Q: What does HSE06+D3(BJ) give for O_i near the a-Al2O3/1L-MoS2 interface (site 2.1 Å deep on the a-Al2O3 side of interface 1, coordination 1 Al + 1 O for q = +2, 2 Al + 1 H for q = -2) (remark: one site in one model; the defect moves or rebonds away from this site; its depth differs with its charge; this method missed its lab check)?
A: The effective correlation energy U (charge 0) is 1.92 eV.